{"formula": "tetragonal Sc₃O₄At", "sg": "P4/mmm", "xc": "r2SCAN", "computed direct band gap [eV]": 2.042}
{"formula": "monoclinic HgCd₄STe₄", "sg": "Cm", "xc": "PET-OMAD-S (machine-learned potential)", "cell volume per atom [Å3/atom]": 32.2}
{"formula": "trigonal InNbTiC", "sg": "P-3m1", "case": "using the HfNbInC cell parameters", "xc": "PBEsol", "K0 [GPa]": 104}
{"formula": "tetragonal Ag₈V", "sg": "I4/mmm", "xc": "PBEsol+DMFT", "largest screened d-shell local moment in the paramagnetic phase [μB]": 3.533, "largest instantaneous d-shell magnetic moment [μB]": 3.655}